[rev-vdW-DF2] CH3CH(CH3)NCCH2/NiSi2(111) (Si-terminated) (remark: this method missed its lab check): adsorption energy E_ads (negative = bound) = -2.23 eV, energy of formation from CH4(g), NH3(g) and H2(g) = 3.93 eV
[DFT (PBEsol)] molybdenum disilicide (I4/mmm), germanium atoms randomly occupying silicon lattice sites, c = 5.8/100 per lattice site, or 9% relative to Si sites only: rms displacement u_rms of atoms from their lattice sites = 0.02 Å, largest principal strain against the perfect crystal at equal volume (in any cell, uncertain by up to 2 points) = 0.1 %
[DFT (PBEsol)] rutile-structured TiO2, (100) film clamped to the lattice of SnO2, space group Pnn2 (remark: not checked against measurements): strain-induced energy change ΔE from the zero-stress state = 237.1 meV per formula unit, mean in-plane stress (positive for tension) = 13.5 GPa, in-plane film strain due to the basal lattice mismatch (positive if tensile) = 3.83 %, in-plane epitaxial strain applied through c (positive for tension) = 9.26 %
[HSE06 hybrid DFT] baddeleyite (zirconium oxide), vacancy–sulfur complex (V_O–S_O), at the global minimum of its migration energy profile (remark: a rival form or path lies close; not checked against measurements): lowest principal value of the defect elastic dipole, q = +2, Fermi energy at the valence-band maximum (expansion positive) = 7.1 eV, second-largest principal value of the elastic dipole tensor P_ij at q = +2 with the Fermi level at the valence band edge (positive sign for expansion) = 10.6 eV, elastic dipole tensor, max. principal value (q = +2, E_F at VBM, > 0 for expansion) = 15.8 eV
[DFT (PBEsol)] IrGe4 (P3121), at the r2SCAN equilibrium geometry: ballistic conductance per unit area across the (0001) plane = 0.280 ×10¹⁵ S/m², ballistic conductance per unit area across the (10-10) plane = 0.158 ×10¹⁵ S/m², ballistic conductance per unit area across the (11-20) plane = 0.156 ×10¹⁵ S/m², ballistic conductance per unit area across the (10-11) plane = 0.211 ×10¹⁵ S/m²
[r2SCAN+rVV10] SiO2 (amorphous, ordinary density, from bond switching), one triplet O2 molecule, at one cell's bottleneck, in a ring of 10 Si and 10 O atoms, centred 2.62 Å from the nearest atom of the undisturbed glass, closest contact O to O 2.64 Å, at the transition state (remark: the glass is a bond-switching model; the search can miss sites where the gas takes an electron or reacts): highest harmonic vibrational wavenumber of the guest in the rigid glass = 1630 cm^-1, harmonic wavenumber ν̃ of the 2nd highest guest mode in a rigid glass matrix = 210 cm^-1, 3rd highest harmonic frequency of the guest (host atoms fixed) = 180 cm^-1, 4th largest harmonic wavenumber of the guest species with the host immobilized = 140 cm^-1, 5th largest harmonic wavenumber of the guest species with the host immobilized = 90 cm^-1
[LAK ΔSCF on r2SCAN geometries] amorphous InGaZnO4 quenched at 3 K/ps, O atom (neighbours Ga at 1.87 Å (which has 4 O), Zn at 1.99 Å (4 O), In at 2.04 Å (5 O)), pristine, quenched model 2 (remark: not checked against measurements; a learned potential made the glass): O 1s XPS binding energy shift vs. the mean over O atoms in the defect-free film = 0.18 eV
[transition-state theory on PBE0-D3(BJ) on r2SCAN+rVV10 geometries] hydrogenated amorphous silicon carbide (SiC:H) with 42% H (modelled as Si40C44H60), one CO molecule (remark: not checked against measurements; the glass is a bond-switching model; for the intact gas, which may also react with the glass; uncertain by an order of magnitude or more; a real film may be far more permeable; in some cells a lower path may be missing): lg P at 25 °C (permeability P in mol/(m·s·Pa), dilute permeant, median over 5 cells) = -44.5, lg P at 200 °C (permeability P in mol/(m·s·Pa), dilute permeant, median over 5 cells) = -33.8, lg P at 400 °C (permeability P in mol/(m·s·Pa), dilute permeant, median over 5 cells) = -28.4
[r2SCAN+rVV10] wurtzite AlN with Y on 33.3% of the cation sites, (0001) film at +2% biaxial strain, one quasi-random Al32Y16N48 cell: mean Z* of Al normal to the c axis = 2.63 e, average Born effective charge of Al, ∥ c = 2.74 e, mean Z* of Y normal to the c axis = 3.15 e, average Born effective charge of Y, ∥ c = 3.42 e, mean Z* of N normal to the c axis = -2.80 e, average Born effective charge of N, ∥ c = -2.97 e
[r2SCAN+rVV10//rev-vdW-DF2] reaction Ru(cymene)* → Ru(cyclo[C(C(CH3)2)CHCHC(CH3)CHCH])* + H* on Ru(10-11), cymene: p-cymene (remark: this method puts whole depositions too far uphill): reaction energy with each species adsorbed separately = -0.90 eV
[DFT-LDA] polar orthorhombic (Pca21) HfO2 with Y on 12.5% of the cation sites, Si on 6.25% of the cation sites and compensating vacancies on 3.12% of the O sites, stress-free, one quasi-random Hf26Y4Si2O62 cell, single domain, axis 1 the long one and 3 along the polarization as counted from fluorite (remark: not checked against measurements): stiffness matrix element C11 = 279 GPa, stiffness matrix element C22 = 360 GPa, stiffness matrix element C33 = 344 GPa, stiffness matrix element C23 = 111 GPa, stiffness matrix element C13 = 84 GPa, stiffness matrix element C12 = 104 GPa
[scalar-relativistic r2SCAN] an isolated pair of neutral Ar and Ag atoms, lowest electronic state found, relative to the separate atoms (remark: not checked against measurements): pair potential V(r) at r = 2 Å = 2.104 eV, pair potential V(r) at r = 2.2 Å = 0.968 eV, pair potential V(r) at r = 2.4 Å = 0.450 eV, pair potential V(r) at r = 2.6 Å = 0.205 eV, pair potential V(r) at r = 2.8 Å = 0.087 eV, pair potential V(r) at r = 3 Å = 0.030 eV
[r2SCAN+rVV10] disordered RuO2 layer on Ru(0001), with 3.8 OH per nm² (a model of ruthenium's native oxide), reaction Ru(tmm)(CO)3 → Ru(tmm)(CO)2* + CO (Ru(tmm)(CO)3 = tricarbonyl(trimethylenemethane)ruthenium) at a full inhibitor layer of butanethiol (bound by BuSH + OH* → C4H9S* + H2O; 3.8 per nm²), less one molecule per cell,, 1.57 nm² cell (remark: not checked against measurements; its electronic state is in doubt; one patch of a glass that a learned potential made; the reference layer relaxed to a lower form): final-state energy with products adsorbed, relative to reactants at infinite separation = 0.45 eV, reaction energy between isolated reactants and isolated products = 1.90 eV
[r2SCAN+rVV10] samarium-doped HfO2 in the polar Pca2_1 phase, Sm on 6.25% of cation sites with compensating V_O on 1.56% of O sites, σ = 0, Hf30Sm2O63 SQS (one configuration), homogeneous P reversal through Pbcm, O anions traversing the metal planes (remark: not checked against measurements): activation barrier for ferroelectric switching = 157.4 meV per formula unit, energy difference between the reversed and initial states at fixed dopant positions = 4.4 meV per formula unit, ½ΔP on switching, c-axis component = 66.8 μC cm⁻²
[rev-vdW-DF2] cyclo[CH(SiI2)CHCHCHCH]* → Cp(ads) + SiI2* on the Si-terminated (10-12) surface of NbSi2 (remark: this method missed its lab check; a bond is so stretched that an adsorbate may be little more than its pieces; further bonds break past the saddle): energy barrier for the surface reaction from the adsorbed initial state = 1.13 eV
[rev-vdW-DF2//r2SCAN+rVV10] GaF3(01-12) with one added GaF3 unit, reaction Ga(acac)3* → Ga(acac)3(g) at the added Ga atom (originally bonded to 6 F), 2.01 nm² cell (remark: not checked against measurements; a state may be metastable; crowded by its periodic images): E_des(etch product) = 2.12 eV